spinel CdCr2O4 (space group Fd-3m, #227); LDA (remark: the highest of several); Γ-point LO phonon wavenumber: 643 1/cm
mcconnellite (CuCrO2); PBE+U (remark: the highest of several in any direction); Γ-point LO phonon wavenumber: 710 1/cm
ZnO; PBE+D3 (remark: the highest of several in any direction); Γ-point LO phonon wavenumber: 534 1/cm [experiment: zone-centre LO phonon = 583 cm⁻¹ (wurtzite, E1 (E perpendicular to c))]
scheelite-type BaWO4; r2SCAN+rVV10 (remark: the highest of several in any direction); Γ-point LO phonon wavenumber: 905 1/cm
1T-ZrSe2 (space group P-3m1, #164); r2SCAN0 (remark: the highest of several in any direction); Γ-point LO phonon wavenumber: 275 1/cm
InTe (space group Fm-3m, #225); SCAN (remark: the same as its TO mode, since it is a metal in this method); Γ-point LO phonon wavenumber: 83.3 1/cm
rocksalt CoO; PBEsol (remark: the mean of the levels into which its lower symmetry splits it; the same as its TO mode, since it is a metal in this method); Γ-point LO phonon wavenumber: 361 1/cm [experiment: zone-centre LO phonon = 552 cm⁻¹ (rock-salt, 298 K, IR reflectance)]
rock-salt NbC (space group Fm-3m); PBE+D3 (remark: the same as its TO mode, since it is a metal in this method); Γ-point LO phonon wavenumber: 542 1/cm